Experiment gives PbS (Fm-3m) an ionisation energy of 5 eV (photoemission threshold).
Q: What does GGA-PBEsol give for a (110)-oriented surface of galena (lead sulphide) (8.3-Å-thick slab)?
A: The ionisation energy is 4.6 eV.

Q: What does r²SCAN+rVV10 give for a 2D form of In2Ga2Se3Te (Pm) (2-layer-thick film) (remark: doubtful)?
A: The ionisation energy is 5.5 eV.

As measured, SiO2 (amorphous) has an ionisation energy of 9.4 eV.
Task: estimate the PBE+D3(BJ) result for a (110)-oriented surface of stishovite (silicon(IV) oxide) (P42/mnm) (11.9-Å-thick slab).
Answer: ionisation energy 7.9 eV

Q: What does GGA-PBE give for a sheet of HfPt3Se8 (P2/m) (1 layer)?
A: The ionisation energy is 5.1 eV.